Within BLYP, a (100) slab of Ni-Zn-Al compound NiZnAl2 (P2_1/m) (18.6-Å-thick slab) is found to have a theoretical bandgap energy of 0.0 eV.
Within DFT-PBEsol, Cs6TeSF2 (Fm-3m) is found to have a harmonic average of the effective mass of holes over crystal directions of 0.900 m0.
V_Si⁰ in zinc metasilicate (ZnSiO3) (C2/m) (periodic cell with 30 atoms) was studied in r2SCAN+rVV10, where its total spin moment per cell equals 4 μ_B and its maximum atom-resolved spin moment equals 0.577 μ_B.
A (001)-oriented slab of NbTa2Ge4Si2 (ca. 13 Å thick, in the ordered crystal's own setting, outermost Ge sites occupied by V) was studied in DFT-r2SCAN (remark: doubtful), where its E_vac − EF equals 4.3 eV.